DFT results

V$_3$PO$_7$(11-20) surface (space group R3m), 4.0 Å thin film by HSE06 => surface energy σ 1.7 J/m²
HfNb$_2$CN$_2$(1 1 0) surface (space group I4mm), 6.7 Å thin film by r²SCAN => surface energy σ 1.6 J/m²
IrIn$_2$(1 0 1) surface (space group I4/mcm), 10.7 Å thin film by r2SCAN+rVV10 => surface energy σ 1.1 J/m²
Al5NP3As (space group Imm2), (010) surface, 7.5 Å film by r²SCAN (remark: doubtful: it includes the strain energy of another functional's geometry) => surface energy σ 0.9 J/m²
CaIr$_2$In$_7$(1 0 0) surface (space group I4/mmm), 6.8 Å thin film by MACE-MPA-0 (machine-learned potential) => surface energy σ 0.7 J/m²
HfPdSi$_2$(0 1 0) surface (space group Pmc2$_1$), 13.9 Å thin film by PET-OMAD-S (machine-learned potential) => surface energy σ 2.6 J/m²
BaHAt(1 0 0) surface (space group P4/nmm), 14.2 Å thin film by PBEsol => surface energy σ 0.4 J/m²
NiCu$_8$(0 0 1) surface (space group I4/mmm), 3.6 Å thin film by MEAM (force field) => surface energy σ 1.4 J/m²